First-principles data

## N2 adsorbed on bare α-quartz SiO2(0001), closed by siloxane bridges, coverage 0.70 per nm², intact
rev-vdW-DF2//r2SCAN+rVV10 results
remark: not checked against measurements
E_ad (negative values indicate attraction to the surface): -0.11 eV

## bare Si(100) p(2×2) surface with tilted dimers, Al atom (bonded to H and 2 C, and to 3 Si of the surface) of intact adsorbed AlHMe2, coverage 0.85 per nm²
HSE06 ΔSCF on r2SCAN+rVV10 geometries results
remark: its lab check passed, but had no case like this; its calibration, in a metal, may not carry over; at best metastable, as a reacted form is lower; less sure, as electrons probably drifted into a level that the hole pulls down
binding energy E_b of the aluminum 2p3/2 level with respect to the vacuum level of the surface without adsorbates (calibrated to one measured line): 79.75 eV

## adsorbed F atom on IrAl(110) with mixed Al–Ir termination
RPBE//rev-vdW-DF2 results
remark: the same calculation in rev-vdW-DF2 missed its lab check on binding energies
harmonic Gibbs free energy of adsorption at 10 Pa and 200 °C: -3.13 eV
harmonic Gibbs free energy of adsorption at 10 Pa and 300 °C: -2.93 eV
harmonic Gibbs free energy of adsorption at 10 Pa and 400 °C: -2.73 eV

## W/W₂B/W trilayer of bcc W(110) and approximately 10 Å of W₂B quenched from the melt, the lowest in energy of 3 small samples, listed from the bottom up, close-packed rows parallel
PBEsol+SOC + Landauer transport results
remark: the same calculation in r2SCAN missed its lab check on sharp joins of pure metals; a learned potential made the glass; the film has reacted with the leads
area-normalized resistance: 3.17 fΩ m²
average electron reflection coefficient: 70.2 %
G/A (Landauer): 0.2214 ×10¹⁵ S/m²

## Si₀.₅Ge₀.₅(100)-(2×1), with one Cl on each dimer atom, etch step (*Ge)(*Si)SiCl2 + HCl(g) → (*Si)SiCl3 + *GeH (HCl breaking the Si-Ge back bond; once the site has reacted with 1 Cl2), 1.22 nm² cell
HSE06-D3(BJ)//r2SCAN+rVV10 with a ωB97M-V cluster correction results
remark: r2SCAN+rVV10 missed its lab check on barriers; a lower path may exist; includes the strain of a crowded layer; one random arrangement of the alloy
intrinsic activation energy (relative to the adsorbed reactant): 2.14 eV
energy of the TS referenced to the separated reactants: 1.96 eV
maximum energy climb along the reaction path, from any state to a later one: 2.14 eV

## isolated neutral Cu–Hf diatomic system, lowest electronic state found, positive if the Hf end is positive
scalar-relativistic r2SCAN results
electric dipole moment at an internuclear distance of 0.35 Å: -0.89 D
electric dipole moment at an internuclear distance of 0.4 Å: 1.51 D
electric dipole moment at an internuclear distance of 0.45 Å: 1.46 D
electric dipole moment at an internuclear distance of 0.5 Å: 1.23 D
electric dipole moment at an internuclear distance of 0.6 Å: 3.79 D
electric dipole moment at an internuclear distance of 0.7 Å: 3.94 D

## amorphous gallium zinc oxide with an atomic Ga:Zn ratio of 2:1, Ga atom (neighbours O at 1.87, 1.87 and 1.87 Å; nearest metal Ga at 2.75 Å; 4.92 Å from the defect) with the most spin in its sphere at an O vacancy (charge +1; the missing O was bonded to 3 Ga; nearest metals Ga at 1.5 Å, Ga at 2.2 Å, Ga at 2.6 Å, Zn at 3.3 Å and Ga at 3.3 Å)
r²SCAN results
remark: a learned potential made the glass; this form is never the stable one in HSE06
atomic s spin population ρ_s in the PAW sphere: 0.081 electrons
p-electron spin moment of the atom within its PAW sphere: 0.095 electrons
spin-up minus spin-down d occupation in the atom's PAW sphere: 0.011 electrons

## amorphous MoO₃ surface bearing 4.1 OH groups per square nanometer, a model of the native oxide on Mo metal, reaction OH* + AcOH → OAc* + H2O (AcOH = acetic acid), 1.46 nm² cell
r2SCAN+rVV10 results
remark: not checked against measurements; one patch of a glass that a learned potential made
reaction energy from the separated reactants to the adsorbed products: -0.59 eV
reaction energy between isolated reactants and isolated products: 0.00 eV
energy of desorption of the volatile product: 0.59 eV

## gas-phase dissociation Al(CH2Ph)Cl2 → AlCl2 + CH2Ph
r2SCAN-D4//ωB97X-D3(BJ) results
remark: not checked against measurements
bond dissociation energy at 0 K: 2.71 eV

## cubic carbon (space group Fd3̄m, cubic), point defect H(C), neutral, 1 unpaired electron, H relaxed off the site, 1e20 defects/cm³, 300 K, relaxation-time approximation
PBEsol (partly with r2SCAN force constants) + T-matrix and Boltzmann transport results
remark: the same calculation in r2SCAN missed its lab check; leaves out scattering by the defect's spin or reorientation; from a small supercell, whose images affect the defect strongly
phonon frequency at 50% cumulative lattice thermal conductivity: 5.4 THz
MFP below which phonons contribute 50% of the lattice thermal conductivity: 930 nm

## InGaZnO₄ (amorphous, quench rate = 3 K/ps), O atom (bonded to 2 In, 1 Ga and 1 Zn; 2.32 Å from the defect) at an O vacancy (charge +2; the missing O was bonded to 1 In, 1 Ga and 2 Zn; nearest metals Ga at 1.9 Å, In at 2.1 Å, Zn at 2.5 Å, Zn at 2.5 Å and In at 3.7 Å)
r²SCAN results
remark: such values missed their lab check; a learned potential made the glass; the sign means little, as η is near 1
oxygen-17 quadrupolar coupling C_Q: 3.07 MHz
η (EFG): 0.91

## Ru(0001) (clean surface), reaction FC6H4NH2 → C6H5FN* + H* (by N-H scission), 1.01 nm² cell
RPBE//r2SCAN+rVV10 results
remark: r2SCAN+rVV10 missed its lab check on barriers
E_a from the adsorbed state: 0.95 eV
transition-state energy referenced to the reactants at infinite separation: 0.24 eV

## the reaction CH2C(C)CH2* → CH2C(C)CH* + H* on Mo(111)
optB88-vdW//rev-vdW-DF2 results
remark: the same calculation in rev-vdW-DF2 missed its lab check
forward barrier E_a,fwd, referenced to the adsorbed reactant: 0.54 eV

## an adlayer of atomic N on W(110), 1.14 nm² cell
optB88-vdW//rev-vdW-DF2 results
mean reaction energy per adsorbate for forming the adlayer from N₂(g), at 14.1 nm⁻²: -1.31 eV

## Rh_i diffusion along the Σ3 (112)[11̄0] symmetric tilt boundary in RhAl (CsCl type)
RPBE results
remark: not checked against measurements
barrier height for diffusive migration along [11̄0]: 0.67 eV
barrier height for diffusive migration along [111̄]: 1.21 eV
lowest activation energy for migration along the boundary minus that in the bulk: 0.19 eV
migration barrier in the easiest direction minus the bulk's, plus the segregation energy: -2.23 eV

## the gas-phase reaction ZnCl(hmds) → ZnCl + hmds, hmds: bis(trimethylsilyl)amido
a collision-limit estimate on ωB97M(2)//PBE0-D3(BJ) results
remark: not checked against measurements
upper bound on log10(k∞/s⁻¹) at 200 °C: -24.0
upper bound on log10(k∞/s⁻¹) at 300 °C: -16.4
upper bound on log10(k∞/s⁻¹) at 400 °C: -11.1